First-principles data

| Formula | Space group | Theory | Remark | Highest optical phonon frequency at Γ [cm⁻¹] |
|---|---|---|---|---|
| Fr4HfTe4 | I-42m | PET-MAD-S 1.6+D3(BJ) (machine-learned potential) | without LO-TO splitting | 187 |
| YCu4Zn2 | I4/mmm | PET-MAD-S 1.6 (machine-learned potential) | without LO-TO splitting | 272 |
| TiV3 | P4/nmm | SevenNet-l3i5 (machine-learned potential) | without LO-TO splitting | 217 |
| Sc4Pd2CuIn | No. 166 | PBEsol | without LO-TO splitting | 232 |
| InSiO3 | No. 162 | PBEsol | without LO-TO splitting | 797 |
| CaSc2Pd2 | No. 127 | PBEsol | without LO-TO splitting | 238 |
| Co2Pd3 | No. 166 | MEAM (force field) | without LO-TO splitting | 309 |
| ordered InP0.5As0.25Sb0.25 | No. 156 | PBEsol | without LO-TO splitting | 310 |
| Na4AgI5 | No. 166 | PET-OMat-S (machine-learned potential) | without LO-TO splitting | 167 |
| Hf2AlN MAX phase | - | PBEsol | without LO-TO splitting | 548 |
| RbCo3O6 | No. 12 | PET-OMat-S (machine-learned potential) | without LO-TO splitting | 572 |
| ScHfAg4 | No. 123 | PBEsol | without LO-TO splitting | 226 |